O-precovered Ru(0001) (0.25 ML, hcp sites, 2×2), surface Ru atom (bonded to 9 Ru, and to Cl of the adsorbate; 1.2 Å below the adsorbate-free surface's top heavy atom) beside intact adsorbed SiCl2, surface concentration Γ = 0.99 nm⁻² by r2SCAN ΔSCF on r2SCAN+rVV10 geometries (remark: its lab check passed, but had no case like this; a bond of the surface opens) → Ru 3d5/2 core-level binding energy relative to E_F (calibrated against one experimental peak) 279.68 eV, Ru 3d5/2 binding energy shift relative to the substrate peak -0.31 eV, initial-state Ru 3d5/2 chemical shift referenced to the substrate signal -0.27 eV, Ru 3d5/2 final-state shift vs. the substrate line -0.04 eV